Computed values

amorphous Ga-Zn oxide (Ga:Zn = 1:1), O atom (neighbours Zn at 1.91 Å (which has 4 O), Zn at 1.95 Å (3 O), Zn at 2.04 Å (4 O), Zn at 2.07 Å (4 O); 2.75 Å from the defect) at an O vacancy with one H 2.2 Å away (charge -1; as H on metal; the missing O was bonded to 2 Ga and 2 Zn; the metals nearest to the vacant site are Ga at 1.4 Å, Ga at 1.6 Å, Zn at 2.1 Å, Zn at 2.6 Å and Zn at 2.7 Å) by LAK ΔSCF on r²SCAN geometries (remark: not checked against measurements; a learned potential made the glass; metals trap two of the electrons; without the cell's charged background, about 0.2 eV higher per unit of positive charge) → O 1s BE shift vs. mean O BE of the defect-free film -0.77 eV
a free-standing (-201) film of 6 cation layers cut from θ (C2/m) Al2O3, indexed on a 11.8 × 2.9 × 5.6 Å cell, 2×1 cell, with 2 H2O taken up on each face per 41 Å² cell by PBEsol on r²SCAN+rVV10 geometries (remark: not checked against measurements; sensitive to the arrangement of H) → magnitude of the vacuum-level step across the film 0.01 eV
β-Ga2O3 (space group C2/m), Fe on Ga's site next to Li on Ga's site, charge -1, spin 2, on the Ga site with 4 O at a mean 1.84 Å and the Ga site with 6 O at a mean 2.00 Å, about C1 symmetry, nucleus: O with 2 Ga at 1.84 to 1.85 Å and 1 Fe at 1.93 Å, 1.93 Å from the atom with the most spin by DD-PBE0 on HSE06 geometries → ¹⁷O isotropic hyperfine coupling constant -15.2 MHz, anisotropic ¹⁷O hyperfine coupling constant b (A∥ = a + 2b) 1.68 MHz, e²qQ/h for ¹⁷O 6.61 MHz, site spin magnetisation (Voronoi-cell integration) 0.072 electrons
otherwise Cl-covered Si(001)-2×1, band of the symmetric Si-Cl stretch of Cl bonded to Si (mixed with the Si-Si stretch of SiH bonded to two Cl and Si; one mode per cell) at the reacting site after the step SiHCl3(g) → SiHCl2* + Cl* (at the two atoms of one dimer (bare Si and bare Si)), 2.4 nm² cell by rev-vdW-DF2 (remark: not checked against measurements; the product may have lower forms) → per-cell infrared absorption intensity for light polarized normal to the surface 29 km/mol